With DFT (r2SCAN), we obtain for the (001) surface of CeSF (P4/nmm) (13.8 Å film) a surface energy per unit area of 0.6 J/m^2.